Calculated properties

GFN1-xTB (tight binding) gives B4As3P (P-43m) a Poisson's ratio (Hill average) of 0.175, a Vickers hardness (empirical estimate) of 19.60 GPa, a longitudinal speed of sound in a polycrystal of 8.246 km/s, a transverse speed of sound in a polycrystal of 5.176 km/s and an elastic Debye temperature of 725.2 K.
PET-OMat-S+D3(BJ) (machine-learned potential) gives MgCu2HfTe4 (I-42m) a shear modulus (Hill average) of 10.64 GPa, a Young's modulus (Hill average) of 29.88 GPa, an elastic constant C11 of 59.82 GPa, an elastic constant C12 of 47.82 GPa, an elastic constant C13 of 46.97 GPa and an elastic constant C33 of 65.51 GPa.
RPA@r²SCAN gives MgAu2Al (Fm-3m) (remark: doubtful: it includes the strain energy of another functional's geometry) a formation energy of -0.46 eV per atom.
GFN1-xTB (tight binding) predicts that ordered Ga0.75Al0.25As (P3m1) has a volume of 23.4 Å³ per atom.
DFT (r2SCAN) gives SiO2 (P21/c) (-2.25% biaxial strain in the (100) plane) a lowest optical phonon at the zone centre (negative if imaginary) of 27.51 cm⁻¹.
DFT (r2SCAN) predicts that Na5CuO2Te (P4/mmm) has a volume of 20.3 Å³ per atom.
DFT-PBEsol predicts that Pt5Ni4Ag (P4/mmm) has a density of 16.34 g/cm³, a mean distance to the nearest neighbour of 2.603 Å, a lattice constant a of 2.700 Å, a lattice constant c of 18.37 Å and a mean distance from the Ag site to its 12 nearest neighbours of 2.814 Å.
DFT (r2SCAN) gives MnTa3B4 (Pmm2) a volume of 10.7 Å³ per atom.
DFT-PBEsol predicts that Nb2MnTe4 (C2/m) (parallel spins) has a magnetic moment of 0.58 μB per atom.
DFT (LDA) predicts that CaZn2O3 (P3m1) (P = 3 GPa) has a calculated band gap of 1.24 eV.
DFT (r2SCAN) predicts that MnFeCo4Ga2 (R-3m) (50% unlike-species pairs, R-3m ordering) has a magnetic moment of 1.26 μB per atom.
hybrid DFT (HSE06) predicts that PbWSSe3 (Pm) has a density of states within about 0.2 eV of the Fermi level of 0.199 states/eV per atom.
hybrid DFT (HSE06) gives LiZnCdGaSe4 (I-4) ((110) in-plane biaxial strain of +0.75%) a calculated smallest direct gap of 2.478 eV, a hole mass (harmonic mean over directions) of 0.431 m_e, an energy relative to the unstrained cell of 0.712 meV/atom and a mean in-plane stress, positive in tension of 0.611 GPa.
DFT (r2SCAN) gives Ga6AlAsSb6 (R3m) ((0001) in-plane biaxial strain of -2%) a calculated band gap of 0.00 eV.
PET-OMAD-S (machine-learned potential) gives In5Al3As5Sb3 (R3m) (remark: without LO-TO splitting) a highest zone-center phonon of 347 cm⁻¹.
hybrid DFT (HSE06) gives MgNi4Zn3 (P4/mmm) a volume of 12.2 Å³ per atom.